Simulation summary

DFT (PBEsol) predicts that the (100) surface plane of molybdenum cobalt boride Mo2CoB2 in Immm (slab thickness = 6.3 Å) has a surface energy per unit area of 4.22 J/m2.
hybrid DFT (HSE06) predicts that the (10-11) surface plane of Ta6NbCo6 intermetallic in R-3m (slab thickness = 8.4 Å) (remark: doubtful: it includes the strain energy of another functional's geometry) has a surface energy per unit area of 3.27 J/m2.
r2SCAN+SOC predicts that the (100) surface of Au3Cu in Pmmn (11.6 Å film) (remark: doubtful: it includes the strain energy of another functional's geometry) has a surface energy per unit area of 0.98 J/m2.
mBEEF gives the (100) surface of ScBiO3 in Pnma (8.8 Å film) (remark: doubtful: it includes the strain energy of another functional's geometry) a surface energy per unit area of 0.88 J/m2.